Q: What does r²SCAN+rVV10 give for a free-standing (100) film of 6 cation layers cut from polar orthorhombic (Pca21) Hf0.5Zr0.5O2 (polar axis c, Hf and Zr in alternate planes, with 2 HCl taken up on each face per 26 Å² cell) (remark: not checked against measurements; sensitive to the arrangement of H; the k-mesh can miss a band edge)?
A: The E_vac − E_CBM(bulk) at the positive polar face is 4.20 eV and the χ (bulk CBM, P⁻ surface) is 4.44 eV.

Task: estimate the r²SCAN+rVV10 result for a free-standing (101) film of 5 cation layers cut from tetragonal (P42/nmc) ZrO2 (indexed on a 3.6 × 3.6 × 5.2 Å cell, 1×2 cell, bare) (remark: not checked against measurements; the k-mesh can miss a band edge).
Answer: electron affinity measured from the bulk EC to the mean of the two surface vacuum levels 2.96 eV

Q: What does one-shot HSE06 on r²SCAN+rVV10 orbitals and geometries give for an m-HfO2 (011) slab in vacuum (P21/c, 8 cation layers) (1×2 lateral cell, bare surfaces) (remark: not checked against measurements; the k-mesh can miss a band edge)?
A: The electron affinity measured from the bulk EC to the mean of the two surface vacuum levels is 1.35 eV.

Q: What does HSE06 on r²SCAN+rVV10 geometries give for a free-standing (100) film of 6 cation layers cut from brookite (Pbca) TiO2 (indexed on a 9.2 × 5.4 × 5.1 Å cell, bare) (remark: not checked against measurements; the k-mesh can miss a band edge)?
A: The electron affinity measured from the bulk EC to the mean of the two surface vacuum levels is 4.92 eV.